DFT-r2SCAN predicts that CoZn6 (Cmmm) has a calculated E_gap of 0.0 eV.
DFT-HSE06 predicts that BaHo2CoO5 (Pnma) (remark: 4f levels left out) has a calculated E_gap of 3.9 eV.